Simulation summary

| Formula | System | Functional | Remark | Core-level Co 2p3/2 binding-energy shift (relative to the substrate's own line) [eV] |
|---|---|---|---|---|
| clean Co(0001) | surface Co atom (bonded to 9 Co, and to Al of the adsorbate; 0.1 Å below the adsorbate-free surface's top heavy atom; one of 2 alike) beside the adsorbed product of the step AlCl3 → AlCl2* + Cl*, surface concentration Γ = 1.19 nm⁻² | RPBE ΔSCF on r2SCAN+rVV10 geometries | its lab check passed, but had no case like this; the product may have lower forms; about the mean of a spin-split line | -0.07 |
| bare CoSi2(111), ending in a Si-Co-Si trilayer | surface Co atom (bonded to 7 Si, and to I of the adsorbate; 0.5 Å below the adsorbate-free surface's top heavy atom; one of 2 alike) beside intact adsorbed HfI4, coverage 0.91 per nm² | RPBE ΔSCF on r2SCAN+rVV10 geometries | its lab check passed, but had no case like this; at best metastable, as a reacted form is lower | -0.25 |